Simulation summary

Calculations on Rb2GeClIBr2 (Immm, orthorhombic) with vdW-DF2 (remark: doubtful: the cell and its end members may not have kept one structure) yield a ΔE_mix vs. Immm Rb2GeClBr3 and Immm Rb2GeClI3 of 34.36 meV atom⁻¹.